- tetragonal AuO (No. 88), (110) surface plane, 12.0-Å-thick slab: r2SCAN+SOC (remark: doubtful: it includes the strain energy of another functional's geometry) E_surf 0.7 J/m^2
- tetragonal Ca₂CuFeO₃S (No. 129), (100) surface plane, 9.4-Å-thick slab: HSE06 (remark: doubtful: it includes the strain energy of another functional's geometry) E_surf 0.8 J/m^2
- rhombohedral Ni₃Si₄ (No. 166), (112̄0) surface plane, 9.0-Å-thick slab: LDA (remark: doubtful: it includes the strain energy of another functional's geometry) E_surf 1.9 J/m^2
- orthorhombic CrIr (No. 51), (100) surface plane, 6.3-Å-thick slab: SevenNet-l3i5 (machine-learned potential) E_surf 2.8 J/m^2
- monoclinic La₃Co₂Ge₄ (No. 12), (010) surface plane, 8.3-Å-thick slab: BEEF-vdW (remark: doubtful: it includes the strain energy of another functional's geometry) E_surf 1.2 J/m^2
- tetragonal IrPtSn₄ (No. 123), (101) surface plane, 7.4-Å-thick slab: BLYP (remark: doubtful: it includes the strain energy of another functional's geometry) E_surf 0.3 J/m^2
- orthorhombic cadmium telluride (No. 61), (010) surface plane, 13.8-Å-thick slab: PBEsol E_surf 0.2 J/m^2
- tetragonal Rb₄OBr₂ (No. 139), (100) surface plane, 13.5-Å-thick slab: HSE06 E_surf 0.1 J/m^2
- Gd2S3-type scandia (No. 62), (100) surface plane, 5.6-Å-thick slab: LDA (remark: doubtful: it includes the strain energy of another functional's geometry) E_surf 1.3 J/m^2
- Ag5Cu4 (Fmm2), (100) surface, 7.8 Å film: r²SCAN E_surf 1.2 J/m^2
- tetragonal TiTaMoAl (No. 99), (110) surface plane, 11.5-Å-thick slab: PET-MAD-S 1.6 (machine-learned potential) E_surf 2.4 J/m^2
- monoclinic Au₃Ag₄Sn₂ (No. 12), (001) surface plane, 16.7-Å-thick slab: PBEsol E_surf 1.1 J/m^2